Calculated properties

With DFT (LDA), we obtain for LiVPtCd in F-43m (remark: without LO-TO splitting) an ω_max(Γ) of 406 cm⁻¹. With DFT-PBEsol, we obtain for tetragonal intermetallic Ta₅Co in P4/mmm, No. 123 (remark: without LO-TO splitting) an ω_max(Γ) of 203 cm⁻¹.